Q: What does HSE06 give for monoclinic zirconium dioxide (+4.5% shear strain between [100] and [010])?
A: The conduction-band effective mass is 1.94 m_0.

Task: estimate the LDA result for ScAl3N4 (R3m) (-0.75% biaxial strain in the (11-20) plane) (remark: doubtful).
Answer: conduction-band effective mass 1.06 m_0

Task: estimate the LDA result for ordered Hf0.5Ti0.5O2 (P-421m, No. 113) (remark: doubtful).
Answer: conduction-band effective mass 3.71 m_0

Q: What does LDA give for chlorogermane (Cmc21, No. 36) (+2% biaxial strain in the (001) plane, other dimensions held)?
A: The conduction-band effective mass is 0.57 m_0.

Task: estimate the PBEsol result for In1 O7 Sc1 Si2 (Imma, No. 74) (-2% biaxial strain in the (001) plane).
Answer: conduction-band effective mass 0.47 m_0

Q: What does AK13 give for Bi1 K1 S1 Te1 (Cm, No. 8)?
A: The conduction-band effective mass is 0.63 m_0.

Q: What does OFR2 give for F4 La2 Sr1 Te2 (I4/mmm, No. 139)?
A: The conduction-band effective mass is 0.47 m_0.

Q: What does HSE06+D3 give for nitrogen (C2/c, No. 15)?
A: The conduction-band effective mass is 1.88 m_0.

Q: What does r²SCAN+D3(BJ) give for C2H4S2 (Pna21, No. 33) (+0.75% shear strain between [010] and [100]) (remark: doubtful: the cell may not be fully relaxed)?
A: The conduction-band effective mass is 2.35 m_0.

Task: estimate the r2SCAN result for Al5 As4 In2 P3 (R3m, No. 160).
Answer: conduction-band effective mass 0.35 m_0

Q: What does vdW-DF-C09 give for Cd1 S4 Sb2 (R-3m, No. 166)?
A: The conduction-band effective mass is 0.23 m_0.

Q: What does PBEsol give for Cd5 Mg1 S6 (C222, No. 21)?
A: The conduction-band effective mass is 0.15 m_0.

Q: What does LDA give for silver niobate (R-3, No. 148)?
A: The conduction-band effective mass is 1.74 m_0.

Q: What does rev-vdW-DF2 give for C6H18BGaO (P21/c)?
A: The conduction-band effective mass is 0.90 m_0.

Task: estimate the r²SCAN+D3(BJ) result for WSBr4 (P-1) (remark: doubtful).
Answer: conduction-band effective mass 3.70 m_0

Q: What does r2SCAN give for As1 Be1 P1 (Pna21, No. 33)?
A: The conduction-band effective mass is 0.45 m_0.

Task: estimate the r²SCAN+D3(BJ)-ATM result for C28H12F4N4O2S2 (P-1, No. 2) (at 2 GPa) (remark: doubtful).
Answer: conduction-band effective mass 1.43 m_0

Task: estimate the PBEsol result for silver tetracyanoborate (P-43m, No. 215) (at 3 GPa).
Answer: conduction-band effective mass 2.95 m_0

Task: estimate the TASK result for Cu3PS4 (I-42m).
Answer: conduction-band effective mass 0.65 m_0

Q: What does r2SCAN give for CsInSnF6 (P312) (remark: doubtful)?
A: The conduction-band effective mass is 0.99 m_0.

Task: estimate the HSEsol result for C2 Cl2 F1 N1 S1 (P212121, No. 19).
Answer: conduction-band effective mass 2.80 m_0

Task: estimate the r²SCAN+D3(BJ) result for C8H8N2O2 (C2/c, No. 15) (at 3 GPa).
Answer: conduction-band effective mass 1.53 m_0

Q: What does revTPSS give for ordered MgS0.25Se0.5Te0.25 (C222, No. 21)?
A: The conduction-band effective mass is 0.22 m_0.

Task: estimate the r2SCAN result for ordered In0.625Ga0.375P0.5As0.5 (R3m, No. 160).
Answer: conduction-band effective mass 0.05 m_0

Q: What does MS2 give for Ba1 Nb1 O6 Sb1 (P312, No. 149)?
A: The conduction-band effective mass is 0.69 m_0.

Task: estimate the PBEsol result for KGaBr6 (P1) (-3% uniaxial strain along [001]) (remark: doubtful).
Answer: conduction-band effective mass 2.22 m_0

Q: What does r2SCAN give for Ga2 Mg3 P4 (C2/c, No. 15) (at 6 GPa)?
A: The conduction-band effective mass is 0.33 m_0.

Q: What does PBEsol give for CsOsF6 (R-3m)?
A: The conduction-band effective mass is 4.89 m_0.

Task: estimate the TM result for CdAl2O4 (P-42m).
Answer: conduction-band effective mass 0.34 m_0

Q: What does WC give for MgZn2Hg2Te5 (Cm)?
A: The conduction-band effective mass is 0.06 m_0.

Q: What does r2SCAN give for GaAlAs2 (P-4m2)?
A: The conduction-band effective mass is 0.11 m_0.

Task: estimate the r2SCAN result for InAlPAs (P3m1) (+1.5% uniaxial strain along [1-100]).
Answer: conduction-band effective mass 0.13 m_0